First-principles data

Boltzmann equation in r²SCAN+rVV10 gives Cs2GeSe3 (space group C2/m) a relative coherence contribution to the lattice thermal conductivity at 300 K (dispersion-corrected r2SCAN) of 24.33 %, an anisotropy factor κ_lat(max)/κ_lat(min) at T = 300 K from the BTE with the r2SCAN meta-GGA of 2.29, a lattice thermal conductivity along the least conductive direction at 300 K (BTE, r2SCAN) of 0.28 W m⁻¹ K⁻¹, a mean relative phonon linewidth at 300 K (dispersion-corrected r2SCAN) of 6.2 % and a directionally averaged lattice thermal conductivity κ_L at 300 K from the r2SCAN phonon BTE of 0.45 W m⁻¹ K⁻¹. Boltzmann equation in r²SCAN+rVV10 gives HgCu₂SiTe₃Se (space group Cm) a relative coherence contribution to the lattice thermal conductivity at 300 K (dispersion-corrected r2SCAN) of 4.54 %, an anisotropy factor κ_lat(max)/κ_lat(min) at T = 300 K from the BTE with the r2SCAN meta-GGA of 1.21, a lattice thermal conductivity along the least conductive direction at 300 K (BTE, r2SCAN) of 1.64 W m⁻¹ K⁻¹, a mean relative phonon linewidth at 300 K (dispersion-corrected r2SCAN) of 3.1 % and a directionally averaged lattice thermal conductivity κ_L at 300 K from the r2SCAN phonon BTE of 1.86 W m⁻¹ K⁻¹.